Simulation summary

Crystal	Case	Method	Remark	Result
clean TiN (100) facet	reaction [C5H7N2]* + Ru(tmm)(CO)3 → [C5H7N2]Ru(tmm)(CO)2* + CO (Ru(tmm)(CO)3 = tricarbonyl(trimethylenemethane)ruthenium) at a full inhibitor layer of 1,3-dimethylimidazol-2-ylidene (bound by IMe → C5H7N2* + ½ H2; 3.4 per nm²), 1.78 nm² slab cell, gas phase at 10 Pa	transition-state theory on r2SCAN+rVV10	not checked against measurements; from a constrained structure, not a true saddle; its electronic state is in doubt; the final products' energy is unknown; with estimated vibrations	log10(r_net / s⁻¹) per site at 150 °C, competing reactions neglected -42.3; log10(r_net / s⁻¹) per site at 250 °C, competing reactions neglected -34.6; log10(r_net / s⁻¹) per site at 350 °C, competing reactions neglected -29.4
β-Si3N4(0001) with 6.0 OH and 6.0 NH per nm², carrying the product of O-H* + Mo(MeCp)(CO)2(NO) → O-Mo(CO)2(NO)* + MeCpH	reaction Mo(CO)2(NO)* + H2 → Mo(CO)(NO)(H2)* + CO, supercell area of 1.50 nm²	rev-vdW-DF2//r2SCAN+rVV10	not checked against measurements; the precursor's own reaction is doubtful; the slab has a lower form	energy of the adsorbed products relative to the separated reactants 1.15 eV; reaction energy between isolated reactants and isolated products 1.30 eV; energy of desorption of the volatile product 0.16 eV